{"compound": "ordered Sn₀.₂₅Si₀.₇₅", "space_group": "C2/m", "system": "neutral tin vacancy (V_Sn), 32-atom host supercell, Si-rich regime", "method": "DFT-PBEsol", "formation energy [eV]": 1.21}